DFT results

Q: What does hybrid DFT (HSE06) give for MgCdHf$_2$O$_6$ (Amm2) (remark: doubtful: it includes the strain energy of another functional's geometry)?
A: The mixing energy relative to CdHfO$_3$ and MgHfO$_3$ in the Cmcm structure is 7.668 meV atom⁻¹.